We ran HSE06 on Ag on Ga's site in β-Ga2O3 (C2/m) (charge -1, spin 1/2, on the Ga site with 6 O at a mean 2.00 Å, about C1 symmetry, nucleus: O with 3 Ga at 1.85 to 2.04 Å and 1 Ag at 2.25 Å, 2.25 Å from the atom with the most spin) and found that its atomic p spin population ρp (PAW sphere) is 0.067 electrons.
When a ruthenium-for-aluminum substitution in wurtzite aluminum nitride (P63mc) (charge 0, spin 1/2, about C1 symmetry, nucleus: N with 3 Al at 1.84 to 1.88 Å and 1 Ru at 2.02 Å, 2.02 Å from the atom with the most spin, the lower in isotropic coupling's size of 2 such) is calculated with HSE06, the atomic p spin population ρp (PAW sphere) is 0.031 electrons.
We ran HSE06 on a fluorine-for-oxygen substitution next to a calcium-for-aluminum substitution in sapphire (alumina) (charge +1, spin 1/2, about C1 symmetry, nucleus: O with 4 Al at 1.87 to 2.17 Å and 1 O at 2.12 Å, with the most spin) and found that its atomic p spin population ρp (PAW sphere) is 0.418 electrons.
We ran HSE06 on an osmium-for-titanium substitution in rutile titanium dioxide (P42/mnm) (charge +2, spin 1, about C2h symmetry, nucleus: O with 1 Os at 1.87 Å and 2 Ti at 2.09 to 2.10 Å, 1.87 Å from the atom with the most spin, mean of 2 alike) and found that its atomic p spin population ρp (PAW sphere) is 0.047 electrons.
We ran HSE06 on an osmium-for-zirconium substitution in monoclinic zirconia (charge +2, spin 1, about C1 symmetry, nucleus: O with 1 Os at 1.88 Å and 2 Zr at 2.24 to 2.29 Å, 1.88 Å from the atom with the most spin) and found that its atomic p spin population ρp (PAW sphere) is 0.106 electrons.
When Os on In's site in bixbyite In2O3 (Ia-3) (charge +3, spin 1, on the In site with 6 O at a mean 2.19 Å, about C2 symmetry, nucleus: O with 1 Os at 2.08 Å and 3 In at 2.16 to 2.30 Å, 2.08 Å from the atom with the most spin, mean of 2 alike) is calculated with HSE06, the atomic p spin population ρp (PAW sphere) is 0.002 electrons.
We ran HSE06 on C on O's site next to interstitial H in HfO2 (Pca21) (charge 0, spin 1/2, on the O site with 3 Hf at a mean 2.10 Å, about C1 symmetry, nucleus: O with 3 Hf at 2.04 to 2.19 Å, 2.62 Å from the atom with the most spin) (remark: this charge is never the stable one; the electron may be partly the host's own) and found that its atomic p spin population ρp (PAW sphere) is 0.045 electrons.
When Al on Ga's site next to interstitial F in wurtzite GaN (P63mc) (charge 0, spin 1/2, about Cs symmetry, nucleus: N with 3 Ga at 1.88 to 1.94 Å and 1 F at 2.10 Å, with the most spin) is calculated with HSE06 (remark: this charge is never the stable one), the atomic p spin population ρp (PAW sphere) is 0.543 electrons.
We ran HSE06 on Mo on Ge's site in rutile GeO2 (P42/mnm) (charge 0, spin 1, about D2h symmetry, nucleus: O with 2 Ge at 1.87 Å and 1 Mo at 1.97 Å, 1.97 Å from the atom with the most spin, mean of 2 alike) and found that its atomic p spin population ρp (PAW sphere) is -0.015 electrons.
We ran HSE06 on a gallium-for-zinc substitution next to a silver-for-zinc substitution in wurtzite zinc oxide (charge +1, spin 1/2, about C1 symmetry, nucleus: O with 3 Zn at 1.93 to 1.99 Å and 1 Ag at 2.08 Å, 2.08 Å from the atom with the most spin) and found that its atomic p spin population ρp (PAW sphere) is 0.122 electrons.
When a rhodium-for-magnesium substitution in rock salt magnesium oxide (charge 0, spin 1/2, about D4h symmetry, nucleus: O with 5 Mg at 1.98 to 2.09 Å and 1 Rh at 2.28 Å, 2.28 Å from the atom with the most spin, mean of 2 alike) is calculated with HSE06, the atomic p spin population ρp (PAW sphere) is 0.073 electrons.